DFT results

TM predicts that Cd replacing Zn in MgAuZn₂ (I4/mmm) (1-in-16 replacement) (remark: doubtful: it includes the strain energy of another functional's geometry) has a substitution energy of 0.25 eV.
DFT (r2SCAN) gives Ga substituting for Pt in fluorite-type PtAl2 (Fm-3m) (1 in 16) (remark: doubtful) a substitution energy of 2.24 eV.